Calculated properties

With PBE0-D3(BJ)/SMD//B3LYP-D4, we obtain for the aqueous reaction H3PO4 + Si(OH)3(OSiF(OSi(OH)3)2) → SiF(OSi(OH)3)2(OP(O)(OH)2) + Si(OH)4 (undissociated molecules at 1 mol/L in pure water, no explicit solvent) (remark: checked against only a few measurements) a Gibbs free energy change for the reaction at 25 °C of 1.5 kJ mol⁻¹.
With LC-ωPBE-D3(BJ)/SMD//B3LYP-D4, we obtain for the transformation of H2O2 plus GeF(SiH3)3 into H2O plus GeF(SiH3)2(OSiH3) under aqueous conditions (undissociated molecules at 1 mol/L in pure water, no explicit solvent) (remark: checked against only a few measurements) a Gibbs free energy change for the reaction at 25 °C of -431.5 kJ mol⁻¹.
Calculations on the transformation of CH3C(O)OOH plus Si(SiH3)3(OSiH3) into CH3COOH plus Si(SiH3)2(OSiH3)2 under aqueous conditions (undissociated molecules at 1 mol/L in pure water, no explicit solvent) with LC-ωPBE-D3(BJ)/SMD//B3LYP-D4 (remark: checked against only a few measurements) yield a Gibbs free energy change for the reaction at 25 °C of -510.1 kJ mol⁻¹.
Calculations on the transformation of SiF3(GeH3) plus H2O2 into SiF3(OGeH3) plus H2O under aqueous conditions (undissociated molecules at 1 mol/L in pure water, no explicit solvent) with DLPNO-CCSD(T)/CBS//B3LYP-D4 plus ωB97M-V/SMD solvation (remark: checked against only a few measurements) yield a Gibbs free energy change for the reaction at 25 °C of -478.6 kJ mol⁻¹.
Calculations on the aqueous reaction CH3C(O)OOH + Si(OH)(AsH2)(SiH3)2 → CH3COOH + Si(OH)(AsH2)(SiH3)(OSiH3) (undissociated molecules at 1 mol/L in pure water, no explicit solvent) with DLPNO-CCSD(T)/CBS//B3LYP-D4 plus ωB97M-V/SMD solvation (remark: checked against only a few measurements) yield a Gibbs free energy change for the reaction at 25 °C of -531.7 kJ mol⁻¹.
Calculations on the aqueous reaction H3PO4 + Si(OH)3(NHSi(OH)3) → Si(OH)3(NH2) + Si(OH)3(OP(O)(OH)2) (undissociated molecules at 1 mol/L in pure water, no explicit solvent) with r²SCAN-D4/SMD//B3LYP-D4 (remark: checked against only a few measurements) yield a Gibbs free energy change for the reaction at 25 °C of -34.2 kJ mol⁻¹.
With DLPNO-CCSD(T)/CBS//B3LYP-D4 plus ωB97M-V/SMD solvation, we obtain for the aqueous reaction H2O + SiH(OH)(GeH3)(SiH3) → Si(OH)2(GeH3)(SiH3) + H2 (undissociated molecules at 1 mol/L in pure water, no explicit solvent) (remark: checked against only a few measurements) a Gibbs free energy change for the reaction at 25 °C of -73.6 kJ mol⁻¹.
With DLPNO-CCSD(T)/CBS//B3LYP-D4 plus ωB97M-V/SMD solvation, we obtain for the transformation of H2O2 plus Si(OH)3(SiH3) into Si(OH)3(OOH) plus SiH4 under aqueous conditions (undissociated molecules at 1 mol/L in pure water, no explicit solvent) (remark: checked against only a few measurements) a Gibbs free energy change for the reaction at 25 °C of -103.0 kJ mol⁻¹.